DFT results

DFT (LDA) gives GeSi2C3 (P3m1, #156) an average DOS within approximately ±0.2 eV of the Fermi level of 0.245 states/eV per atom. rev-vdW-DF2 gives RuPt (P-6m2) (at 8 GPa) an average DOS within approximately ±0.2 eV of the Fermi level of 1.368 states/eV per atom and a mean carrier speed at the Fermi energy of 3.666 10⁵ m/s. revTPSS predicts that CdC2Se2 (Pc, #7) (remark: doubtful) has an average DOS within approximately ±0.2 eV of the Fermi level of 0.058 states/eV per atom. DFT-r2SCAN gives IrCoSi4 (P4/mmm, #123) an average DOS within approximately ±0.2 eV of the Fermi level of 0.283 states/eV per atom. DFT-r2SCAN gives PdPt3SiGe3 (Pm, #6) (-0.5% biaxial strain parallel to (001)) an average DOS within approximately ±0.2 eV of the Fermi level of 0.272 states/eV per atom, a strain energy per atom of 0.671 meV/atom and an avg. in-plane stress (+ = tension) of -1.151 GPa. DFT-PBEsol predicts that hcp La (P63/mmc, #194) (uniaxial strain ε = +2.4% along [11-20]) has an average DOS within approximately ±0.2 eV of the Fermi level of 1.835 states/eV per atom, a mean carrier speed at the Fermi energy of 3.540 10⁵ m/s and a uniaxial stress (+ tensile, − compressive) of 0.848 GPa. DFT-PBE predicts that K2Pb2CS (P3m1, #156) has an average DOS within approximately ±0.2 eV of the Fermi level of 0.828 states/eV per atom. DFT-PBEsol gives ReSTe (P-6m2, #187) an average DOS within approximately ±0.2 eV of the Fermi level of 0.849 states/eV per atom. WC gives PaIr3 (Pm-3m, #221) (+2.4% biaxial strain parallel to (001)) an average DOS within approximately ±0.2 eV of the Fermi level of 0.513 states/eV per atom and a mean carrier speed at the Fermi energy of 5.868 10⁵ m/s. DFT-PBEsol predicts that rutile-type IrO2 has an average DOS within approximately ±0.2 eV of the Fermi level of 0.474 states/eV per atom. PBE+D3(BJ) predicts that WMoN2Br2 (P-6m2, #187) (at 20 gigapascals) has an average DOS within approximately ±0.2 eV of the Fermi level of 0.526 states/eV per atom. DFT-PBEsol gives RuNiAl2 (P4/mmm) (-0.5% uniaxial strain along [100]) an average DOS within approximately ±0.2 eV of the Fermi level of 0.347 states/eV per atom, a mean carrier speed at the Fermi energy of 5.331 10⁵ m/s, a strain energy per atom of 0.186 meV/atom and a uniaxial stress (+ tensile, − compressive) of -1.083 GPa.